Computed values

Within PET-MAD-S 1.6+D3(BJ) (machine-learned potential), SnPtS2Se2 [Cm] is found to have a G_H of 23.98 GPa, an isotropic Young's modulus in the Voigt–Reuss–Hill (VRH) scheme of 60.44 GPa and an isotropic Poisson ratio (VRH) of 0.260.